When the gas-phase ion-pair formation e⁻ + SeMe → Se⁻ + CH3⁺ + e⁻ is calculated with CCSD(T)//ωB97X-D3(BJ) (remark: not checked against measurements), the thermochemical reaction threshold ΔE(0 K) is 10.46 eV.
We ran PBE0-D3(BJ)//ωB97X-D3(BJ) on the gas-phase dissociative electron attachment e⁻ + AlMeF2 → AlF2 + CH3⁻ (remark: not checked against measurements) and found that its thermochemical reaction threshold ΔE(0 K) is 3.57 eV.
We ran B2GP-PLYP-D3(BJ)//ωB97X-D3(BJ) on the electron-attachment-induced fragmentation of vapor-phase BFBr2 into BFBr⁻ and neutral Br (remark: not checked against measurements) and found that its thermochemical reaction threshold ΔE(0 K) is 2.70 eV.
We ran B2GP-PLYP-D3(BJ)//ωB97X-D3(BJ) on electron ionization of gaseous Si(SiH3)2 with neutral loss of Si(SiH3) to leave SiH3⁺ and 2 free electrons (remark: not checked against measurements) and found that its thermochemical reaction threshold ΔE(0 K) is 10.66 eV.
When the gas-phase dissociative electron attachment e⁻ + MoOCl(OEt) → MoO(OEt) + Cl⁻ is calculated with r²SCAN-D4//ωB97X-D3(BJ) (remark: not checked against measurements), the thermochemical reaction threshold ΔE(0 K) is 0.80 eV.
We ran B2GP-PLYP-D3(BJ)//ωB97X-D3(BJ) on the gas-phase dissociative electron attachment e⁻ + Et2O → CH3CH2OCH2CH2 + H⁻ (parent molecule: diethyl ether) (remark: not checked against measurements) and found that its thermochemical reaction threshold ΔE(0 K) is 3.73 eV.
When the gas-phase ion-pair formation e⁻ + GaMe(NHtBu) → GaMe⁺ + NHtBu⁻ + e⁻ is calculated with r²SCAN-D4//ωB97X-D3(BJ) (remark: not checked against measurements), the thermochemical reaction threshold ΔE(0 K) is 9.01 eV.
When the gas-phase dissociative ionization e⁻ + WF(OH) → WF⁺ + OH + 2 e⁻ is calculated with CCSD(T)//ωB97X-D3(BJ) (remark: not checked against measurements; a ground state's spin is unsure), the thermochemical reaction threshold ΔE(0 K) is 13.42 eV.
When the gas-phase ion-pair formation e⁻ + HfF2Cl2 → HfF2Cl⁺ + Cl⁻ + e⁻ is calculated with B2GP-PLYP-D3(BJ)//ωB97X-D3(BJ) (remark: not checked against measurements), the thermochemical reaction threshold ΔE(0 K) is 9.73 eV.
When the gas-phase dissociative electron attachment e⁻ + SiH2Cl2 → SiHCl2 + H⁻ is calculated with B2GP-PLYP-D3(BJ)//ωB97X-D3(BJ) (remark: not checked against measurements), the thermochemical reaction threshold ΔE(0 K) is 3.29 eV.
We ran r²SCAN-D4//ωB97X-D3(BJ) on the gas-phase dissociative ionization e⁻ + Al(MeCp)Me → AlMe⁺ + MeCp + 2 e⁻ (remark: not checked against measurements) and found that its thermochemical reaction threshold ΔE(0 K) is 9.69 eV.
We ran B2GP-PLYP-D3(BJ)//ωB97X-D3(BJ) on electron-impact ion-pair formation from gas-phase B(NH3) giving NH3⁺ + B⁻ (remark: not checked against measurements; the neutral has a lower form) and found that its thermochemical reaction threshold ΔE(0 K) is 10.34 eV.
We ran PBE0-D3(BJ)//ωB97X-D3(BJ) on the gas-phase dissociative electron attachment e⁻ + SiHMe2 → SiMe2⁻ + H (remark: not checked against measurements) and found that its thermochemical reaction threshold ΔE(0 K) is 2.34 eV.
When the gas-phase dissociative ionization e⁻ + AlH3(NEtMe2) → AlH2(NEtMe2)⁺ + H + 2 e⁻ is calculated with CCSD(T)//ωB97X-D3(BJ) (remark: not checked against measurements), the thermochemical reaction threshold ΔE(0 K) is 8.82 eV.
When the gas-phase electron-impact dissociative ionization AlCl2(PH3) + e⁻ → Cl⁺ + AlCl(PH3) + 2e⁻ is calculated with B2GP-PLYP-D3(BJ)//ωB97X-D3(BJ) (remark: not checked against measurements), the thermochemical reaction threshold ΔE(0 K) is 16.31 eV.
We ran B2GP-PLYP-D3(BJ)//ωB97X-D3(BJ) on the gas-phase ion-pair formation e⁻ + RuI4 → RuI3⁺ + I⁻ + e⁻ (remark: not checked against measurements; a ground state's spin is unsure) and found that its thermochemical reaction threshold ΔE(0 K) is 7.59 eV.
We ran PBE0-D3(BJ)//ωB97X-D3(BJ) on the gas-phase dissociative ionization e⁻ + ZnEt2(NMe3) → ZnEt2⁺ + NMe3 + 2 e⁻ (remark: not checked against measurements) and found that its thermochemical reaction threshold ΔE(0 K) is 8.32 eV.
When the electron-attachment-induced fragmentation of vapor-phase IrCl3Br into IrCl3⁻ and neutral Br is calculated with CCSD(T)//ωB97X-D3(BJ) (remark: not checked against measurements; includes a large, rough spin-orbit shift; a ground state's spin is unsure), the thermochemical reaction threshold ΔE(0 K) is -1.78 eV.
We ran CCSD(T)//ωB97X-D3(BJ) on the gas-phase dissociative electron attachment e⁻ + S2Cl2 → SSCl⁻ + Cl (parent molecule: disulfur dichloride) (remark: not checked against measurements; a ground state's spin is unsure) and found that its thermochemical reaction threshold ΔE(0 K) is -0.21 eV.
When electron ionization of gaseous RuH(PF3) with neutral loss of RuH to leave PF3⁺ and 2 free electrons is calculated with ωB97M-V//ωB97X-D3(BJ) (remark: not checked against measurements), the thermochemical reaction threshold ΔE(0 K) is 13.33 eV.
We ran B2GP-PLYP-D3(BJ)//ωB97X-D3(BJ) on the gas-phase ion-pair formation e⁻ + MoHF5 → MoF5⁺ + H⁻ + e⁻ (remark: not checked against measurements) and found that its thermochemical reaction threshold ΔE(0 K) is 10.55 eV.
When the electron-attachment-induced fragmentation of vapor-phase GeFCl3 into GeFCl2⁻ and neutral Cl is calculated with r²SCAN-D4//ωB97X-D3(BJ) (remark: not checked against measurements), the thermochemical reaction threshold ΔE(0 K) is 0.08 eV.
When the electron-impact fragmentation of CF3CF=CH2 gas into the cation CH2CFCF2⁺ and the atomic anion F⁻ (parent molecule: 2,3,3,3-tetrafluoropropene) is calculated with CCSD(T)//ωB97X-D3(BJ) (remark: not checked against measurements), the thermochemical reaction threshold ΔE(0 K) is 9.80 eV.
We ran ωB97M-V//ωB97X-D3(BJ) on the gas-phase dissociative ionization e⁻ + RuCp(SiH3)(CO)2 → RuCp(SiH3)(CO) + CO⁺ + 2 e⁻ (remark: not checked against measurements) and found that its thermochemical reaction threshold ΔE(0 K) is 16.02 eV.
When the gas-phase dissociative electron attachment e⁻ + ReO3Me → ReO2Me + O⁻ is calculated with r²SCAN-D4//ωB97X-D3(BJ) (remark: not checked against measurements), the thermochemical reaction threshold ΔE(0 K) is 5.44 eV.
We ran r²SCAN-D4//ωB97X-D3(BJ) on the gas-phase dissociative electron attachment e⁻ + NiCl2(NCMe) → NiCl(NCMe)⁻ + Cl (NCMe: acetonitrile) (remark: not checked against measurements) and found that its thermochemical reaction threshold ΔE(0 K) is 2.00 eV.
We ran PBE0-D3(BJ)//ωB97X-D3(BJ) on the gas-phase dissociative ionization e⁻ + IrOCl → IrO + Cl⁺ + 2 e⁻ (remark: not checked against measurements; a ground state's spin is unsure) and found that its thermochemical reaction threshold ΔE(0 K) is 16.96 eV.
When the gas-phase ion-pair formation e⁻ + ZrHF3 → ZrF3⁺ + H⁻ + e⁻ is calculated with CCSD(T)//ωB97X-D3(BJ) (remark: not checked against measurements), the thermochemical reaction threshold ΔE(0 K) is 10.36 eV.
When the gas-phase dissociative electron attachment e⁻ + tBuSH → (CH3)2CSH⁻ + CH3 (parent molecule: tert-butanethiol) is calculated with CCSD(T)//ωB97X-D3(BJ) (remark: not checked against measurements), the thermochemical reaction threshold ΔE(0 K) is 2.92 eV.
We ran r²SCAN-D4//ωB97X-D3(BJ) on the loss of F⁻ from CFClBr on gas-phase electron attachment to leave neutral CClBr (remark: not checked against measurements) and found that its thermochemical reaction threshold ΔE(0 K) is 1.12 eV.
We ran CCSD(T)//ωB97X-D3(BJ) on the gas-phase dissociative electron attachment e⁻ + OsF2 → OsF + F⁻ (remark: not checked against measurements; includes a large, rough spin-orbit shift) and found that its thermochemical reaction threshold ΔE(0 K) is 1.83 eV.
We ran B2GP-PLYP-D3(BJ)//ωB97X-D3(BJ) on the fragmentation of an isolated ZrCl2(NH2)2 molecule into ZrCl2(NH2)⁻ and NH2 upon electron attachment (remark: not checked against measurements) and found that its thermochemical reaction threshold ΔE(0 K) is 3.35 eV.